First-principles data

[r²SCAN ΔSCF on r²SCAN+rVV10 geometries] uncovered (110) face of tungsten, N atom (bonded to 2 C and Ta; one of 2 alike) of intact adsorbed Ta(NMe2)5, coverage 0.88 per nm² (remark: not checked against measurements; partly dissociated, with a bond stretched by over 18%; at best metastable, as a reacted form is lower): initial-state part of the N 1s shift (relative to N bonded to 2 C and Ta in gaseous Ta(NMe2)5, a mean over 5 such atoms, after adding the adsorbate-free surface's work function) = 1.82 eV
[r²SCAN ΔSCF on r²SCAN+rVV10 geometries] uncovered (0001) face of ruthenium, N atom (bonded to 2 C and Ta; one of 2 alike) of intact adsorbed Ta(NMe2)5, coverage 0.99 per nm² (remark: not checked against measurements; at best metastable, as a reacted form is lower): initial-state part of the N 1s shift (relative to N bonded to 2 C and Ta in gaseous Ta(NMe2)5, a mean over 5 such atoms, after adding the adsorbate-free surface's work function) = 1.71 eV
[r²SCAN ΔSCF on r²SCAN+rVV10 geometries] amorphous HfO2 with 6.7 F per nm², N atom (bonded to N and O) of intact adsorbed N2O, coverage 0.84 per nm² (remark: not checked against measurements; one small patch, and a learned potential made the glass; the surface is metastable, as it has a lower form): initial-state part of the N 1s shift (relative to N bonded to N and O in gaseous N2O) = 1.12 eV
[PBEsol ΔSCF on HSE06 geometries] Al0.25Ga0.75N/Si3N4 heterostructure formed on the polar surfaces of Al0.25Ga0.75N, N atom (bonded to 2 Al at 1.83 to 2.02 Å and 2 Ga at 1.90 Å; 4.6 Å from the defect's centre; 1.3 Å into the Al0.25Ga0.75N from the interface at the N face (000-1) of Al0.25Ga0.75N) at an N vacancy (charge 0; spin moment 1 μB; 5.8 Å into the Al0.25Ga0.75N from the interface at the N face (000-1) of Al0.25Ga0.75N) in a stack (remark: atoms' shifts narrowly missed their lab check; one small model of the interface): nitrogen 1s chemical shift excluding final-state screening, referred to the average photoemission line inside the Al0.25Ga0.75N without the defect = -0.48 eV, final-state contribution to the N 1s binding-energy shift relative to the mean line inside defect-free Al0.25Ga0.75N = 0.19 eV